Simulation summary

a-Ga-Zn-O (cation ratio Ga:Zn = 5:1), O vacancy with one H 2.3 Å away (charge 0; as H on metal; the missing O was bonded to 3 Ga; the metals nearest to the vacant site are Ga at 1.6 Å, Ga at 1.7 Å, Ga at 1.9 Å, Zn at 3.2 Å and Ga at 3.3 Å) by LAK on r2SCAN geometries (remark: not checked against measurements; a learned potential made the glass; this form is never the stable one in HSE06) => standard deviation of the whole ESR pattern from In, Ga and H hyperfine splittings 72.8 mT, standard deviation of the whole ESR pattern from In, Ga and H hyperfine splittings (without the nucleus that adds most) 27.5 mT, participation ratio of the spin (as a share of a cell of about 170 atoms) 0.044
non-crystalline In–Ga–Zn oxide with [In]:[Ga]:[Zn] = 1:1:2, O vacancy with one H 2.1 Å away (charge 0; as H on metal; the missing O was bonded to 1 In, 1 Ga and 2 Zn; the metals nearest to the vacant site are Zn at 1.6 Å, Zn at 1.9 Å, In at 2.2 Å, Ga at 3.0 Å and Ga at 3.5 Å) by HSE06 on r2SCAN geometries (remark: not checked against measurements; a learned potential made the glass; it may ionize in a larger cell; this form is never the stable one in HSE06) => standard deviation of the whole ESR pattern from In, Ga and H hyperfine splittings 25.3 mT, standard deviation of the whole ESR pattern from In, Ga and H hyperfine splittings (without the nucleus that adds most) 13.0 mT, participation ratio of the spin (as a share of a cell of about 160 atoms) 0.060
amorphous Ga2O3 (a-Ga2O3), O vacancy with one H 2.1 Å away (charge 0; as H on metal; the missing O was bonded to 3 Ga; the metals nearest to the vacant site are Ga at 1.1 Å, Ga at 1.8 Å, Ga at 3.0 Å, Ga at 3.5 Å and Ga at 3.7 Å) by LAK on r2SCAN geometries (remark: not checked against measurements; a learned potential made the glass; this form is never the stable one in HSE06) => standard deviation of the whole ESR pattern from In, Ga and H hyperfine splittings 40.8 mT, standard deviation of the whole ESR pattern from In, Ga and H hyperfine splittings (without the nucleus that adds most) 7.3 mT, participation ratio of the spin (as a share of a cell of about 180 atoms) 0.038
non-crystalline In–Ga–Zn oxide with [In]:[Ga]:[Zn] = 5:1:6, O vacancy (charge +1; the missing O was bonded to 2 In and 2 Zn; nearest metals Zn at 2.1 Å, In at 2.1 Å, Zn at 2.2 Å, In at 2.3 Å and Ga at 3.7 Å) by HSE06 on r2SCAN geometries (remark: not checked against measurements; a learned potential made the glass; the structure isn't a minimum in HSE06; it may ionize in a larger cell; this form is never the stable one in HSE06) => standard deviation of the whole ESR pattern from In, Ga and H hyperfine splittings 288.7 mT, standard deviation of the whole ESR pattern from In, Ga and H hyperfine splittings (without the nucleus that adds most) 37.9 mT, participation ratio of the spin (as a share of a cell of about 160 atoms) 0.049